DFT-PBEsol predicts that a neutral In monovacancy (next to 3 Ag, 3 Au and 6 In) in monoclinic Ag4 Au5 In3 (Cm) (pure-element reservoirs, 36-atom supercell) (remark: doubtful: a label or description may not fit the structure that was computed) has a formation enthalpy of 0.7 eV.